DFT results

NaBi(BO3)2 [R-3] by r²SCAN => splitting between the top two valence bands at the VBM 0.20 eV, minimum VB1–VB2 splitting over states near the VBM 0.00 eV, energy separation between the VBM and the opposite-spin valence band edge 0.00 eV